First-principles data

At the GGA-PBE level, ZrP2 (Pnma) shows a longest Zr bond length in the first coordination shell of 2.819 Å.
At the GGA-PBE level, Nb₂ZrHfN₄ (Pmmm) shows a longest Zr bond length in the first coordination shell of 2.273 Å.
At the r²SCAN level, ZrHf₃O₈ (Cmmm) (under 7.5 GPa pressure) shows a longest Zr bond length in the first coordination shell of 2.181 Å and a relative change in volume ΔV/V_0 of -2.567 %.
At the r²SCAN level, Ti₃ZrSi₂Ge₂ (Pm) ((010) biaxial strain, ε = -1.6%) shows a longest Zr bond length in the first coordination shell of 2.930 Å and an out-of-plane strain ε_⊥ for the (010) orientation of 1.165 %.